Simulation summary

Task: estimate the r2SCAN on r2SCAN+rVV10 geometries result for a surface Hf atom (bonded to 3 O and 3 F; 2.7 Å below the adsorbate-free surface's top heavy atom) beside intact adsorbed H2O2 on amorphous HfO2 surface with F at an areal density of 6.7 atoms/nm² (adsorbate coverage of 0.84 per nm²) (remark: one small patch, and a learned potential made the glass; the surface is metastable, as it has a lower form; a bond of the surface opens).
Answer: Bader charge of Hf (ground state) 2.67 e and Bader charge of Hf (with the core hole, counting its charge) 2.83 e

Q: What does r²SCAN give for the Al_La–Hf_La pair in hexagonal La2O3 (charge +1, atom: Hf with 6 O at 2.10 to 2.19 Å, part of the defect)?
A: The Bader charge of Hf (ground state) is 2.60 e.

Q: What does r2SCAN on r2SCAN+rVV10 geometries give for a Hf atom (bonded to 4 Cl, and to 2 O of the surface) of intact adsorbed HfCl4 on dimerized Ge(100) (2×1) fully covered by OH/H pairs, one per dimer, with the OH groups in line along one side of the row (adsorbate coverage of 0.78 per nm²) (remark: at best metastable, as a reacted form is lower; less sure, as electrons probably drifted into a level that the hole pulls down)?
A: The Bader charge of Hf (with the core hole, counting its charge) is 2.47 e and the adsorbate's gain of Bader electrons with the core hole (which overstates the charge transfer) is 0.26.